Calculated properties

Q: What does r2SCAN+rVV10 on rev-vdW-DF2 geometries give for an ordered monolayer of the thiol C2H6S (R-SH → RS* + ½ H2, R = ethyl) on bare (100)-oriented copper surface (surface density 3.94 molecules per nm², 1 in each cell) (remark: not checked against measurements)?
A: The work function Φ of the uncoated substrate is 4.66 eV.